Calculated properties

| Compound | Space group | System | Theory | Remark | Substitution energy [eV] |
|---|---|---|---|---|---|
| AlCTi2 MAX phase | P63/mmc | Ti-site Zn, sublattice concentration 1/16 | DFT-HSE06 | - | 3.5 |
| Cu6Pd | R-3m | Cu-site Pt (site 3 of 3), sublattice concentration 1/24 | rMS-RPBEl | doubtful: it includes the strain energy of another functional's geometry | -0.5 |
| In7NP6 | Cm | In-site Ge (site 3 of 7), sublattice concentration 1/21 | DFT-PBEsol | - | 0.7 |
| Sr3Mg2 | P4/mbm | Ca substituting for Sr (4-fold site), 1 in 18 | DFT-PBEsol | - | 0.0 |
| sinoite (N2OSi2) | - | O-site H, sublattice concentration 1/12 | DFT (LDA) | doubtful: it includes the strain energy of another functional's geometry | 7.1 |
| Cu2MoSe4 | I-42m | Mo-site W, sublattice concentration 1/5 | DFT-HSE06 | doubtful: it includes the strain energy of another functional's geometry | 0.1 |
| CGaTi2 MAX phase | - | Ga-site Sn, sublattice concentration 1/8 | DFT-PBEsol | - | -0.3 |
| SnTi2 | P63/mmc | Sn-site Sb, sublattice concentration 1/12 | DFT-HSE06 | - | -0.1 |
| Co3GeTi2 | P63/mmc | Ge-site Al, sublattice concentration 1/6 | DFT-r2SCAN | - | 0.3 |
| HfMoN | P3m1 | N-site P, sublattice concentration 1/9 | SCAN+rVV10 | doubtful: it includes the strain energy of another functional's geometry | 1.3 |
| β-B4CaO7 | - | Ca-site Mg, sublattice concentration 1/4 | PET-OMat-S (machine-learned potential) | - | 2.3 |
| Na2PtTe2 | Cmc21 | As substituting for Te (5-fold site), 1 in 12 | DFT-HSE06 | doubtful: it includes the strain energy of another functional's geometry | 1.2 |
| Cu3KSe2 | C2/m | Cu-site Zn (9-fold site), sublattice concentration 1/18 | DFT-HSE06 | doubtful: it includes the strain energy of another functional's geometry | 1.0 |
| Si2Ti | P3212 | Si-site Bi, sublattice concentration 1/18 | SOGGA | - | 2.2 |
| CHf3N2Nb | I4mm | C-site O, sublattice concentration 1/5 | SevenNet-0 (machine-learned potential) | - | -2.5 |
| BiLaSbY | R3m | Sb-site As, sublattice concentration 1/7 | DFT-PBEsol | - | -0.5 |
| Co5Pt7 | Cm | Co-site Ni (site 4 of 5), sublattice concentration 1/15 | DFT (LDA) | doubtful: it includes the strain energy of another functional's geometry | -0.1 |
| LaLuCu2O2Se2 | P4mm | Cl substituting for O, 1 in 8 | SevenNet-l3i5 (machine-learned potential) | - | 3.6 |
| In3Se4 | R-3m | S substituting for Se (3-fold site), 1 in 16 | SG4 | doubtful: it includes the strain energy of another functional's geometry | 0.0 |
| Ga8S3Se5 | P3m1 | Ga-site Sn (site 2 of 8), sublattice concentration 1/24 | r²SCAN+rVV10 | doubtful: it includes the strain energy of another functional's geometry | 1.8 |
| B2 MnPd | Pm-3m | Mn-site Fe, sublattice concentration 1/16 | DFT-HSE06 | - | 1.0 |
| L12 Fe3Ge | - | Fe-site Ag, sublattice concentration 1/24 | MS-B86bl | doubtful: it includes the strain energy of another functional's geometry | 1.7 |
| Ni2Pd5 | I4/mmm | Ni-site Li, sublattice concentration 1/10 | DFT-PBEsol | - | -0.4 |
| AgBi2ClSe3 | P21/m | Cl-site S, sublattice concentration 1/4 | MACE-MPA-0 (machine-learned potential) | - | 1.6 |
| Au5Cr3 | Cmmm | Cr-site Mn (next to 8 Au and 4 Cr), sublattice concentration 1/12 | MACE-MPA-0 (machine-learned potential) | not the ground state | -0.7 |
| HfPd9Zn2 | P4/mmm | Pd-site Fe (site 3 of 4), sublattice concentration 1/18 | DFT-PBEsol | - | 0.2 |
| InGeGaTe3 | P3m1 | Zn substituting for Ga, 1 in 4 | PET-OMAD-S (machine-learned potential) | - | 0.1 |
| SSe6TeW4 | P3m1 | Te-site Br, sublattice concentration 1/4 | rev-vdW-DF2 | - | 0.0 |
| CNa2S3 | C2/c | Na-site Mg, sublattice concentration 1/12 | PET-OMAD-S+D3(BJ) (machine-learned potential) | - | -0.2 |
| β-B2Mo | R-3m | Mo-site Fe, sublattice concentration 1/8 | PET-OMat-S (machine-learned potential) | - | 1.3 |
| CoNi3Ge2Si2 | Amm2 | Al substituting for Co, 1 in 4 | DFT-HSE06 | - | 1.4 |
| AlPd2Y | P63/mmc | Al-site Cd, sublattice concentration 1/8 | DFT-PBEsol | - | 0.9 |